Calculated properties

Task: estimate the B2GP-PLYP-D3(BJ)//ωB97X-D3(BJ) result for gaseous SiOF2 (name: difluorooxosilicon) (remark: not checked against measurements).
Answer: VEA 0.47 eV, adiabatic electron affinity (EA_a) 1.52 eV and vertical detachment energy (VDE) of the anion 2.76 eV

Task: estimate the HISS result for a Cu_Ga center in monoclinic Ga2O3 (gallium site having 6 oxygen neighbours, mean distance 2.00 Å, excess of spin-up over spin-down worth 3 μB at charge +1 and 2 μB at charge 0) (remark: such values missed their lab check).
Answer: emission linewidth at 0 K for electron capture by the +1 charge state 0.58 eV

Task: estimate the rev-vdW-DF2 result for the reaction Rh(cyclo[CH2CH2CHCHCH2CHCHCH])(acac)* → Rh(acac)* + cyclo[CH2CH2CHCHCH2CHCHCH]* on Rh(211) (acac: acetylacetonate) (remark: this method missed its lab check).
Answer: activation barrier relative to the adsorbed reactant 0.50 eV

Task: estimate the PW6B95-D3(BJ)//ωB97X-D3(BJ) result for the gas-phase silylation Rh(acac)3 + SiH4 → Rh(SiH3)(acac)2 + Hacac (Hacac: acetylacetone (enol), acac: acetylacetonate) (remark: not checked against measurements).
Answer: enthalpy change from reactants to products at 298 K -10.0 kJ/mol

Task: estimate the r²SCAN+rVV10 result for an unsupported (0001) nanosheet of 3 cation layers taken from the wurtzite polymorph of GaN (P6_3mc) ((2×2) surface cell of 35 Å², F⁻ added to the positive face and H⁺ to the negative face, 3 of each) (remark: not checked against measurements).
Answer: surface energy σ (mean of both faces, relative to the crystal and free HF at 0 K) 0.24 J m⁻² and ΔE vs. bulk WZ (P63mc) + free HF at 0 K 88.4 meV per cation

Task: estimate the DD-r²SCAN result for a Rh_Si center in 4H-SiC (h configuration on the Si sublattice, M(q = 0) = 1 μ_B, M(q = -1) = 2 μ_B).
Answer: (0/-) defect level above the top of the valence band 2.28 eV and (0/-) defect level below the bottom of the conduction band 1.22 eV

Task: estimate the r²SCAN with HSE06 band edges result for Co on B's site in BN in F-43m (remark: such peaks were too low in GaN; this method missed its lab check on levels).
Answer: emission peak energy for radiative electron capture in charge state 0 2.67 eV

Q: What does LAK + Landauer transport give for the CsCl-type RuAl(110) / 4 atomic planes of hcp Ru(0001) / CsCl-type RuAl(110) junction (stacking listed from the bottom, 5:10:5 coincidence supercell, up to 3.2% strain, close-packed rows aligned) (remark: the same calculation in r2SCAN missed its lab check on sharp joins of pure metals; an idealized interface)?
A: The RA is 2.20 fΩ m², the mean electron reflection probability is 74.9 % and the G/A (Landauer) is 0.3408 ×10¹⁵ S/m².

Q: What does ωB97M-V//ωB97X-D3(BJ) give for the gas-phase dissociation LaH(vinyl)2⁺ (rearranged) → LaH(vinyl) + C2H3⁺ (remark: not checked against measurements)?
A: The dissociation energy at 0 K is 6.89 eV.

Q: What does r²SCAN-D4/SMD//B3LYP-D4 give for the aqueous cleavage of the Si-O bond of Si(OH)2-O in the ring Si(OH)2O(Si(OH)2O)2 (a cluster model of strained SiO2) by HF with H3O⁺ (associative mechanism, 3 additional explicit waters, preformed etchant complex at 1 mol/L) (remark: this method missed its lab check)?
A: The Gibbs energy change ΔG for forming the prereaction complex from the separated reactants at 25 °C is 14.9 kJ/mol, the free energy of TS1 (Si–F formation with H transfer) relative to the isolated reactants at 25 °C is 45.0 kJ/mol, the Gibbs free energy of the first intermediate (adduct) relative to the separated reactants at 25 °C is 29.0 kJ/mol, the G(INT2, adduct) − G(separated reactants) at 25 °C is 34.7 kJ/mol, the ΔG‡ for Si-O bond cleavage via TS3 measured from the separated reactants at 25 °C is 36.8 kJ/mol and the G_rel of the product complex (25 °C, reference: infinitely separated reactants) is -5.5 kJ/mol.

Task: estimate the HSE06-D3(BJ)//r²SCAN+rVV10 result for the etch step (*O)3Si(OH) + HF(g) → (*O)2SiF(OH) + *OH (HF breaking the Si-O back bond, with a neighbouring group of the surface as the proton's relay) on SiO2 (amorphous, free surface OH: 1.4 nm⁻²) (at the Si atom initially coordinated to four O atoms at 1.62, 1.63, 1.65 and 1.66 Å, breaking the 1.63 Å bond, 1.45 nm² supercell) (remark: one patch of a glass that a learned potential made; one site of one small amorphous model; the surface is metastable, as it has a lower form).
Answer: calculated energy gap E_g of the thin slab with its surface states prior to the reaction 6.90 eV, vacuum-aligned HOMO level of the starting slab -8.95 eV and vacuum-referenced lowest unoccupied eigenvalue of the slab prior to the step -2.05 eV

Q: What does RPBE on r²SCAN+rVV10 geometries give for a shorted capacitor of tetragonal (P4mm) BaTiO3 (001) between RuO2-ended SrRuO3(001) electrodes (17 cation planes thick, ending in BaO, cubic perovskite SrRuO3 strained to fit the film, abrupt single-domain model, with Ca in place of all the outermost cations at its top interface, polarized away from the top interface) (remark: not checked against measurements; sensitive to spin; a band edge is near the Fermi level in r2SCAN+rVV10, so carriers may spill into the film)?
A: The out-of-plane electric field in the film (negative when opposite to the polarization) is -2.3 MV/cm.

Task: estimate the r2SCAN result for an O atom (bonded to 2 Ga and 1 Zn; 2.54 Å from the defect) at an O vacancy holding one H (charge +1; as H on metal; the missing O was bonded to 3 Ga; nearest metals Ga at 1.9 Å, Ga at 2.3 Å, Ga at 2.3 Å, Zn at 2.5 Å and Ga at 3.4 Å) in a-InGaZnO (In:Ga:Zn = 1:2:1) (remark: such values missed their lab check; a learned potential made the glass).
Answer: ¹⁷O C_Q 5.23 MHz and asymmetry parameter η of the electric field gradient tensor 0.16

Task: estimate the r²SCAN ΔSCF result for N on Al's site in wurtzite AlN in P63mc (charge 0, atom: Al with 4 N at 1.80 to 1.91 Å, 4.0 Å from the defect) (remark: such values missed their lab check, which had only other elements).
Answer: Al 2p BE shift vs. pristine crystal -0.70 eV, Al 2p initial-state CLS vs. defect-free bulk -0.69 eV and final-state relaxation contribution to the Al 2p BE shift from the perfect-lattice value -0.01 eV

Measurements on CoSi (P213) find a work function of 4.87 eV (polycrystal).
Task: estimate the optB88-vdW//rev-vdW-DF2 result for the (201) surface of cubic CoSi in P213 (outer planes as cut: Co/Si/Si/Si at depths of 0.0/0.2/0.4/0.8 Å) (remark: not checked against measurements).
Answer: vacuum work function 4.76 eV

Q: What does rev-vdW-DF2//r²SCAN+rVV10 give for the reaction MgI* + Cl* → Mg vacancy + MgClI(g) at a top Mg atom (originally bonded to 5 Cl) on (10-14) MgCl2 (1.56 nm² slab cell) (remark: not checked against measurements)?
A: The energy required for desorption of the etch product is 2.87 eV.